Calculated properties

## tetragonal CuPd6Ti in P4/mmm
r2SCAN meta-GGA results
CIELAB lightness: 86
a* value: -1
b* coordinate in CIELAB colour space: 2
C*_ab: 2

## trigonal Bi6PtBa2 in P-3m1
r2SCAN+rVV10 results
CIELAB lightness: 83
a* value: 1
b* coordinate in CIELAB colour space: 6
C*_ab: 6

## tetragonal Ni3ScCa2As4 in P-4m2
r2SCAN meta-GGA results
CIELAB lightness: 68
a* value: 0.00
b* coordinate in CIELAB colour space: 0.00
C*_ab: 0.00

## BaCaPt10 in Pmmm
r2SCAN meta-GGA results
CIELAB lightness: 84
a* value: -2
b* coordinate in CIELAB colour space: 3
C*_ab: 3

## orthorhombic Rh2PdHgO6 in Cmmm
r2SCAN meta-GGA results
CIELAB lightness: 66
a* value: -2
b* coordinate in CIELAB colour space: -3
C*_ab: 3

## Mo6AlGe in Pm-3
r2SCAN meta-GGA results
CIELAB lightness: 81
a* value: -1
b* coordinate in CIELAB colour space: 1
C*_ab: 2

## CoNiP in P4/nmm
r2SCAN meta-GGA results
CIELAB lightness: 77
a* value: 0.00
b* coordinate in CIELAB colour space: 4
C*_ab: 4

## tetragonal Rh5TiY2B2 in P4/mbm
r2SCAN meta-GGA results
CIELAB lightness: 74
a* value: 1
b* coordinate in CIELAB colour space: -1
C*_ab: 1

## orthorhombic Ag2PdLa3 in Cmmm
r2SCAN meta-GGA results
CIELAB lightness: 76
a* value: -10
b* coordinate in CIELAB colour space: 1
C*_ab: 10

## tetragonal Pt3TiCa2Si4 in P-4m2
r2SCAN meta-GGA results
CIELAB lightness: 82
a* value: -5
b* coordinate in CIELAB colour space: 10
C*_ab: 11

## Ta6W5Ge in Immm
r2SCAN meta-GGA results
CIELAB lightness: 80
a* value: 2
b* coordinate in CIELAB colour space: 3
C*_ab: 3

## tetragonal AuPt4La2Sb3 in P-4m2
r2SCAN meta-GGA results
CIELAB lightness: 75
a* value: -1
b* coordinate in CIELAB colour space: 3
C*_ab: 3

## monoclinic Zn2Cu8Ti in C2/m
r2SCAN meta-GGA results
CIELAB lightness: 86
a* value: -1
b* coordinate in CIELAB colour space: 0.00
C*_ab: 1

## tetragonal BiRhBaSb in P4/nmm
r2SCAN+rVV10 results
CIELAB lightness: 73
a* value: 8
b* coordinate in CIELAB colour space: 5
C*_ab: 10

## LaYPtAg in F-43m
r2SCAN meta-GGA results
CIELAB lightness: 67
a* value: 4
b* coordinate in CIELAB colour space: -9
C*_ab: 10

## Y8C3O in R-3m
r2SCAN+rVV10 results
CIELAB lightness: 63
a* value: 7
b* coordinate in CIELAB colour space: 4
C*_ab: 8

## tetragonal IrMg2 in I4/mcm
r2SCAN meta-GGA results
CIELAB lightness: 71
a* value: 3
b* coordinate in CIELAB colour space: 6
C*_ab: 6

## tetragonal Ga4Ir3RuLa2 in P-4m2
r2SCAN meta-GGA results
CIELAB lightness: 80
a* value: -2
b* coordinate in CIELAB colour space: 2
C*_ab: 3

## cubic Ca2As in Fm-3m
r2SCAN+rVV10 results
CIELAB lightness: 50
a* value: 4
b* coordinate in CIELAB colour space: -5
C*_ab: 7

## orthorhombic Rh8GeSb2 in Immm
r2SCAN meta-GGA results
CIELAB lightness: 85
a* value: 1
b* coordinate in CIELAB colour space: 2
C*_ab: 2

## hexagonal GaIrNb in P-62m
r2SCAN meta-GGA results
CIELAB lightness: 80
a* value: -1
b* coordinate in CIELAB colour space: 0.00
C*_ab: 1

## orthorhombic Pd4Sr3Sb4 in Pmmm
r2SCAN+rVV10 results
CIELAB lightness: 68
a* value: 0.00
b* coordinate in CIELAB colour space: -2
C*_ab: 2

## tetragonal AgLaAsO in P4/nmm
r2SCAN meta-GGA results
CIELAB lightness: 51
a* value: -3
b* coordinate in CIELAB colour space: -16
C*_ab: 16

## orthorhombic AuPd2Mg5 in Pbam
r2SCAN meta-GGA results
CIELAB lightness: 89
a* value: -2
b* coordinate in CIELAB colour space: 6
C*_ab: 6